DFT results

* further C atom added to Rh(111) with an existing C coverage of 4.0 atoms nm⁻², A = 1.01 nm²: rev-vdW-DF2 d_min(C–Rh), adsorbate C to surface Rh 1.89 Å